DFT results

Fe3O4 (iron oxide) [Amm2], substitutional Be impurity at the Fe site (site 1 of 2), 1 in every 18 substituted / HSE06 / density of states within about 0.4 eV of the Fermi level: 0.010 states/eV per atom / net spin moment of the cell: 4 μB / largest spin moment on one atom: 4.119 μB
ZnK4AsP [R3m] / revTPSS / energy of mixing from K4ZnP2 and K4ZnAs2 in the R-3m structure: 0.703 meV/atom
Co4InO8 (cobalt indium oxide) [F-43m] / r²SCAN / energy of formation: -1.32 eV/atom
intermetallic Hf7TiIr4 [Cm], widely separated impurity pair / LDA / density of states within about 0.4 eV of the Fermi level: 0.736 states/eV per atom